Computed values

At the r2SCAN+rVV10 level, a Cl atom (in AlCl2; bonded to Al) of the adsorbed product of the step AlCl3 → AlCl2* + Cl* on clean Cu(111) (coverage 1.14 per nm²) (remark: the product may have lower forms) shows a d(Cl–Al) of 2.10 Å and a height above the topmost non-hydrogen atom of the adsorbate-free surface of 3.6 Å.